Crystal  Space group  Theory  Volume [Å³/atom]
Ag2CdSnSe2S2  Pm  DFT (r2SCAN)  26.4